Simulation summary

PBE gives Sc2GeSiO7 [Cm] (+4.5% shear strain between [010] and [001]) an electron effective mass of 2.42 m₀. r²SCAN predicts that GaScSi2O7 [C2] has an electron effective mass of 0.78 m₀. GFN1-xTB (tight binding) predicts that GaB4P5 [Cm] (remark: doubtful) has an electron effective mass of 0.50 m₀. PBE predicts that Y2InGaO6 [P-6m2] has an electron effective mass of 0.37 m₀.